Formula	Space group	System	Theory	Remark	Result
(100)-oriented Fe1 Ta6 V1 surface	I4/mmm	film 6.7 angstroms in thickness	r²SCAN	doubtful	density of states within about 0.2 eV of the Fermi energy 1.206 states/eV per atom
Co1 Mo1 Si1	F-43m	Ni atom occupying a Co lattice site, 1 out of 8	GGA-PBEsol	doubtful: the average over energy may be far from the value at the Fermi level itself, and can even change the other way	density of states within about 0.4 eV of the Fermi energy 1.200 states/eV per atom
ordered Cs0.6Rb0.4I	C2/m	-	GW (G0W0@r2SCAN)	-	computed smallest direct gap 6.062 eV
Ga2Al8P4Sb5As	C2	-	r²SCAN	-	computed energy gap 1.09 eV